Simulation summary

ZrOsGe [P-62m] (r2SCAN structure) was studied in r2SCAN + Boltzmann transport with a constant relaxation time (remark: this method missed its lab check on Hall coefficients for a constant mean free path; a component's sign depends on the scattering that is assumed; so anisotropic that a polycrystal's value can lie far from the mean), where its ordinary weak-field Hall coefficient at 295 K (negative if electron-like) (field along a) equals 0.627 ×10⁻¹⁰ m³/C, its ordinary weak-field Hall coefficient at 295 K (negative if electron-like) (field along c) equals -16.3 ×10⁻¹⁰ m³/C and its ordinary weak-field Hall coefficient at 295 K (negative if electron-like) (averaged over directions) equals -5.03 ×10⁻¹⁰ m³/C.

Within r2SCAN + SOC + Boltzmann transport with a constant mean free path, hexagonal HfPdGa [P-62c, no. 190] (r2SCAN structure) (remark: the same calculation in r2SCAN missed its lab check; so anisotropic that a polycrystal's value can lie far from the mean) is found to have an ordinary weak-field Hall coefficient at 295 K (negative if electron-like) (field along a) of -3.55 ×10⁻¹⁰ m³/C, an ordinary weak-field Hall coefficient at 295 K (negative if electron-like) (field along c) of -13.8 ×10⁻¹⁰ m³/C and an ordinary weak-field Hall coefficient at 295 K (negative if electron-like) (averaged over directions) of -6.98 ×10⁻¹⁰ m³/C.

rhombohedral Zr2Be17 [R-3m, no. 166] (r2SCAN structure) was studied in r2SCAN + SOC + Boltzmann transport with a constant mean free path (remark: the same calculation in r2SCAN missed its lab check), where its ordinary weak-field Hall coefficient at 295 K (negative if electron-like) (field along a) equals 1.10 ×10⁻¹⁰ m³/C, its ordinary weak-field Hall coefficient at 295 K (negative if electron-like) (field along c) equals 1.12 ×10⁻¹⁰ m³/C and its ordinary weak-field Hall coefficient at 295 K (negative if electron-like) (averaged over directions) equals 1.11 ×10⁻¹⁰ m³/C.

WC-type molybdenum monocarbide (r2SCAN structure) was studied in r2SCAN + SOC + Boltzmann transport with a constant mean free path (remark: the same calculation in r2SCAN missed its lab check), where its ordinary weak-field Hall coefficient at 295 K (negative if electron-like) (field along a) equals 4.21 ×10⁻¹⁰ m³/C, its ordinary weak-field Hall coefficient at 295 K (negative if electron-like) (field along c) equals 5.53 ×10⁻¹⁰ m³/C and its ordinary weak-field Hall coefficient at 295 K (negative if electron-like) (averaged over directions) equals 4.65 ×10⁻¹⁰ m³/C.

tetragonal TaPd [P4/nmm, no. 129] (r2SCAN structure) was studied in PBEsol + Boltzmann transport with a constant relaxation time (remark: the same calculation in r2SCAN missed its lab check on Hall coefficients for a constant mean free path; a component's sign depends on the scattering that is assumed; so anisotropic that a polycrystal's value can lie far from the mean), where its ordinary weak-field Hall coefficient at 295 K (negative if electron-like) (field along a) equals 1.45 ×10⁻¹⁰ m³/C, its ordinary weak-field Hall coefficient at 295 K (negative if electron-like) (field along c) equals -0.083 ×10⁻¹⁰ m³/C and its ordinary weak-field Hall coefficient at 295 K (negative if electron-like) (averaged over directions) equals 0.939 ×10⁻¹⁰ m³/C.

BaCu2P4 [Fddd] (r2SCAN structure, axes a < b < c) was studied in HSE06 + Boltzmann transport with a constant relaxation time (remark: the same calculation in r2SCAN missed its lab check on Hall coefficients for a constant mean free path; its Fermi surface is small, so slight doping could change this greatly), where its ordinary weak-field Hall coefficient at 295 K (negative if electron-like) (field along a) equals -68.0 ×10⁻¹⁰ m³/C, its ordinary weak-field Hall coefficient at 295 K (negative if electron-like) (field along b) equals 144 ×10⁻¹⁰ m³/C, its ordinary weak-field Hall coefficient at 295 K (negative if electron-like) (field along c) equals 4.96 ×10⁻¹⁰ m³/C and its ordinary weak-field Hall coefficient at 295 K (negative if electron-like) (averaged over directions) equals 27.0 ×10⁻¹⁰ m³/C.

Within r2SCAN + Boltzmann transport with a constant mean free path, CaSi2 [I41/amd] (r2SCAN structure) (remark: this method missed its lab check; the bands' parts of the mean Hall coefficient nearly cancel, so unequal scattering could change even its sign) is found to have an ordinary weak-field Hall coefficient at 295 K (negative if electron-like) (field along a) of 1.40 ×10⁻¹⁰ m³/C, an ordinary weak-field Hall coefficient at 295 K (negative if electron-like) (field along c) of 0.927 ×10⁻¹⁰ m³/C and an ordinary weak-field Hall coefficient at 295 K (negative if electron-like) (averaged over directions) of 1.24 ×10⁻¹⁰ m³/C.

Within r2SCAN + SOC + Boltzmann transport with a constant relaxation time, rhombohedral Lu3Pt4 [R-3, no. 148] (r2SCAN structure) (remark: the same calculation in r2SCAN missed its lab check on Hall coefficients for a constant mean free path; the mean Hall coefficient's sign depends on the scattering that is assumed) is found to have an ordinary weak-field Hall coefficient at 295 K (negative if electron-like) (field along a) of -1.36 ×10⁻¹⁰ m³/C, an ordinary weak-field Hall coefficient at 295 K (negative if electron-like) (field along c) of -5.13 ×10⁻¹⁰ m³/C and an ordinary weak-field Hall coefficient at 295 K (negative if electron-like) (averaged over directions) of -2.62 ×10⁻¹⁰ m³/C.

tetragonal Ba2Nb5O9 [P4/mmm, no. 123] (r2SCAN structure) was studied in r2SCAN + SOC + Boltzmann transport with a constant mean free path (remark: the same calculation in r2SCAN missed its lab check; so anisotropic that a polycrystal's value can lie far from the mean), where its ordinary weak-field Hall coefficient at 295 K (negative if electron-like) (field along a) equals -3.00 ×10⁻¹⁰ m³/C, its ordinary weak-field Hall coefficient at 295 K (negative if electron-like) (field along c) equals -4.10 ×10⁻¹⁰ m³/C and its ordinary weak-field Hall coefficient at 295 K (negative if electron-like) (averaged over directions) equals -3.37 ×10⁻¹⁰ m³/C.

Within r2SCAN + Boltzmann transport with a constant relaxation time, Sc3P [Pnma] (r2SCAN structure, axes c < a < b) (remark: this method missed its lab check on Hall coefficients for a constant mean free path; the mean Hall coefficient's sign depends on the scattering that is assumed) is found to have an ordinary weak-field Hall coefficient at 295 K (negative if electron-like) (field along a) of 9.09 ×10⁻¹⁰ m³/C, an ordinary weak-field Hall coefficient at 295 K (negative if electron-like) (field along b) of -7.04 ×10⁻¹⁰ m³/C, an ordinary weak-field Hall coefficient at 295 K (negative if electron-like) (field along c) of 32.5 ×10⁻¹⁰ m³/C and an ordinary weak-field Hall coefficient at 295 K (negative if electron-like) (averaged over directions) of 11.5 ×10⁻¹⁰ m³/C.

Within r2SCAN + Boltzmann transport with a constant mean free path, rock-salt SnSb [Fm-3m] (r2SCAN structure) (remark: this method missed its lab check; without dispersion, so weakly bound layers or chains may lie too far apart) is found to have an ordinary weak-field Hall coefficient at 295 K (negative if electron-like) of -1.24 ×10⁻¹⁰ m³/C.

Within LAK + Boltzmann transport with a constant mean free path, orthorhombic CaPdSn [Pnma, no. 62] (r2SCAN structure, axes b < a < c) (remark: the same calculation in r2SCAN missed its lab check) is found to have an ordinary weak-field Hall coefficient at 295 K (negative if electron-like) (field along a) of 1.44 ×10⁻¹⁰ m³/C, an ordinary weak-field Hall coefficient at 295 K (negative if electron-like) (field along b) of -3.53 ×10⁻¹⁰ m³/C, an ordinary weak-field Hall coefficient at 295 K (negative if electron-like) (field along c) of -4.05 ×10⁻¹⁰ m³/C and an ordinary weak-field Hall coefficient at 295 K (negative if electron-like) (averaged over directions) of -2.05 ×10⁻¹⁰ m³/C.

tetragonal YCoIn5 [P4/mmm, no. 123] (r2SCAN structure) was studied in HSE06 + Boltzmann transport with a constant mean free path (remark: the same calculation in r2SCAN missed its lab check), where its ordinary weak-field Hall coefficient at 295 K (negative if electron-like) (field along a) equals 2.42 ×10⁻¹⁰ m³/C, its ordinary weak-field Hall coefficient at 295 K (negative if electron-like) (field along c) equals -3.28 ×10⁻¹⁰ m³/C and its ordinary weak-field Hall coefficient at 295 K (negative if electron-like) (averaged over directions) equals 0.521 ×10⁻¹⁰ m³/C.

Within r2SCAN + Boltzmann transport with a constant mean free path, LaMg2Ni [Cmcm] (r2SCAN structure, axes a < c < b) (remark: this method missed its lab check; a component's sign depends on the scattering that is assumed; so anisotropic that a polycrystal's value can lie far from the mean) is found to have an ordinary weak-field Hall coefficient at 295 K (negative if electron-like) (field along a) of 8.91 ×10⁻¹⁰ m³/C, an ordinary weak-field Hall coefficient at 295 K (negative if electron-like) (field along b) of 1.33 ×10⁻¹⁰ m³/C, an ordinary weak-field Hall coefficient at 295 K (negative if electron-like) (field along c) of -2.91 ×10⁻¹⁰ m³/C and an ordinary weak-field Hall coefficient at 295 K (negative if electron-like) (averaged over directions) of 2.44 ×10⁻¹⁰ m³/C.

Within r2SCAN + SOC + Boltzmann transport with a constant relaxation time, tetragonal Lu2MgGe2 [P4/mbm, no. 127] (r2SCAN structure) (remark: the same calculation in r2SCAN missed its lab check on Hall coefficients for a constant mean free path) is found to have an ordinary weak-field Hall coefficient at 295 K (negative if electron-like) (field along a) of -1.35 ×10⁻¹⁰ m³/C, an ordinary weak-field Hall coefficient at 295 K (negative if electron-like) (field along c) of 16.7 ×10⁻¹⁰ m³/C and an ordinary weak-field Hall coefficient at 295 K (negative if electron-like) (averaged over directions) of 4.66 ×10⁻¹⁰ m³/C.

Within LAK + Boltzmann transport with a constant mean free path, monoclinic Y5S7 [C2/m, no. 12] (r2SCAN structure, axes b < c < a) (remark: the same calculation in r2SCAN missed its lab check; a component's sign depends on the scattering that is assumed; so anisotropic that a polycrystal's value can lie far from the mean) is found to have an ordinary weak-field Hall coefficient at 295 K (negative if electron-like) (averaged over directions) of -2.86 ×10⁻¹⁰ m³/C.

Within PBEsol + Boltzmann transport with a constant relaxation time, orthorhombic ZrRhGe [Pnma, no. 62] (r2SCAN structure, axes b < a < c) (remark: the same calculation in r2SCAN missed its lab check on Hall coefficients for a constant mean free path) is found to have an ordinary weak-field Hall coefficient at 295 K (negative if electron-like) (field along a) of -0.343 ×10⁻¹⁰ m³/C, an ordinary weak-field Hall coefficient at 295 K (negative if electron-like) (field along b) of 2.19 ×10⁻¹⁰ m³/C, an ordinary weak-field Hall coefficient at 295 K (negative if electron-like) (field along c) of 1.65 ×10⁻¹⁰ m³/C and an ordinary weak-field Hall coefficient at 295 K (negative if electron-like) (averaged over directions) of 1.16 ×10⁻¹⁰ m³/C.

α-ThSi2-type LaSi2 [I41/amd] (r2SCAN structure) was studied in r2SCAN + SOC + Boltzmann transport with a constant mean free path (remark: the same calculation in r2SCAN missed its lab check), where its ordinary weak-field Hall coefficient at 295 K (negative if electron-like) (field along a) equals -3.19 ×10⁻¹⁰ m³/C, its ordinary weak-field Hall coefficient at 295 K (negative if electron-like) (field along c) equals 2.06 ×10⁻¹⁰ m³/C and its ordinary weak-field Hall coefficient at 295 K (negative if electron-like) (averaged over directions) equals -1.44 ×10⁻¹⁰ m³/C.

Within HSE06 + Boltzmann transport with a constant relaxation time, Sc4Ru7Ge6 [Im-3m] (r2SCAN structure) (remark: the same calculation in r2SCAN missed its lab check on Hall coefficients for a constant mean free path; the mean Hall coefficient's sign depends on the scattering that is assumed) is found to have an ordinary weak-field Hall coefficient at 295 K (negative if electron-like) of -4.79 ×10⁻¹⁰ m³/C.

hexagonal Sc5Sn3 [P63/mcm, no. 193] (r2SCAN structure) was studied in HSE06 + Boltzmann transport with a constant relaxation time (remark: the same calculation in r2SCAN missed its lab check on Hall coefficients for a constant mean free path; a component's sign depends on the scattering that is assumed), where its ordinary weak-field Hall coefficient at 295 K (negative if electron-like) (field along a) equals -3.34 ×10⁻¹⁰ m³/C, its ordinary weak-field Hall coefficient at 295 K (negative if electron-like) (field along c) equals 6.00 ×10⁻¹⁰ m³/C and its ordinary weak-field Hall coefficient at 295 K (negative if electron-like) (averaged over directions) equals -0.226 ×10⁻¹⁰ m³/C.

tetragonal Pt5ZnAs [P4/mmm, no. 123] (r2SCAN structure) was studied in r2SCAN + SOC + Boltzmann transport with a constant relaxation time (remark: the same calculation in r2SCAN missed its lab check on Hall coefficients for a constant mean free path), where its ordinary weak-field Hall coefficient at 295 K (negative if electron-like) (field along a) equals 7.69 ×10⁻¹⁰ m³/C, its ordinary weak-field Hall coefficient at 295 K (negative if electron-like) (field along c) equals 2.20 ×10⁻¹⁰ m³/C and its ordinary weak-field Hall coefficient at 295 K (negative if electron-like) (averaged over directions) equals 5.86 ×10⁻¹⁰ m³/C.

orthorhombic BaNi2P4 (r2SCAN structure, axes a < b < c) was studied in r2SCAN + SOC + Boltzmann transport with a constant relaxation time (remark: the same calculation in r2SCAN missed its lab check on Hall coefficients for a constant mean free path), where its ordinary weak-field Hall coefficient at 295 K (negative if electron-like) (field along a) equals 2.63 ×10⁻¹⁰ m³/C, its ordinary weak-field Hall coefficient at 295 K (negative if electron-like) (field along b) equals 6.26 ×10⁻¹⁰ m³/C, its ordinary weak-field Hall coefficient at 295 K (negative if electron-like) (field along c) equals 1.96 ×10⁻¹⁰ m³/C and its ordinary weak-field Hall coefficient at 295 K (negative if electron-like) (averaged over directions) equals 3.62 ×10⁻¹⁰ m³/C.

Within HSE06 + Boltzmann transport with a constant relaxation time, C15 ScIr2 (r2SCAN structure) (remark: the same calculation in r2SCAN missed its lab check on Hall coefficients for a constant mean free path; the lattice has imaginary phonons at 295 K in one or more functionals; the mean Hall coefficient's sign depends on the scattering that is assumed) is found to have an ordinary weak-field Hall coefficient at 295 K (negative if electron-like) of -5.98 ×10⁻¹⁰ m³/C.

Within r2SCAN + SOC + Boltzmann transport with a constant relaxation time, cubic LiRh2Ge [Fm-3m, no. 225] (r2SCAN structure) (remark: the same calculation in r2SCAN missed its lab check on Hall coefficients for a constant mean free path) is found to have an ordinary weak-field Hall coefficient at 295 K (negative if electron-like) of 2.41 ×10⁻¹⁰ m³/C.